Calculations on a two-dimensional crystal of CdF2 (cadmium(II) fluoride) (bilayer, one layer rotated by 180°, F directly above Cd) with PBE+D3(BJ) (remark: doubtful) yield an ionization potential of 8.45 eV. Calculations on a two-dimensional crystal of GaSe (gallium(II) selenide) (bilayer, one layer rotated by 180°, Se directly above Ga) with HSE06@PBE yield an ionization potential of 5.90 eV. Calculations on a two-dimensional crystal of ScSbTe3 (bilayer, one layer rotated by 180°, Te directly above Sb) with PBE+D3(BJ) (remark: doubtful) yield an ionization potential of 3.41 eV. With hybrid DFT (HSE06), we obtain for a two-dimensional crystal of WTe2 (tungsten telluride) (two monolayers stacked with a 180° twist, tellurium over hollow sites) an ionization potential of 5.02 eV.